Calculated properties

monoclinic HfO2 (P21/c), C on O's site next to interstitial Cu, charge 0, spin 1/2, on the O site with 4 Hf at a mean 2.20 Å, about C1 symmetry, nucleus: Cu with 1 C at 1.87 Å, 2 O at 1.91 to 1.98 Å and 3 Hf at 2.59 to 2.72 Å, part of the defect, 1.87 Å from the atom with the most spin; PBEsol on HSE06 geometries (remark: transition-metal guests' couplings missed their lab check; much of the isotropic part may be the PAW potential's error; the orbital term is left out, and may be large); A_iso(⁶³Cu): -83.6 MHz